First-principles data

Sb4S3 (space group R-3m), +2% biaxial strain in the (0001) plane, other dimensions held
functional: BEEF-vdW
theoretical band gap: 0.00 eV